Calculated properties

Ge$_{3}$WN$_{6}$ (space group Cm) by r2SCAN → net spin moment 0.00 μB per atom
TiV2O4 (space group Pnma) by r2SCAN+U, by a search for non-collinear orders → total magnetization from a noncollinear calculation 0.00 μB per formula unit
Co4Ge (space group R-3m) by r2SCAN → theoretical band gap E$_{g}$ 0.00 eV
MnAl$_{3}$Ge (space group R$\bar{3}$m) by r2SCAN → largest atomic magnetic moment 2.04 μB, magnetization 0.00 T, magnitude of the spin polarization at the Fermi level 0.00 %, energetic preference for ferromagnetism over the lowest-lying alternative ordering -54 meV per magnetic atom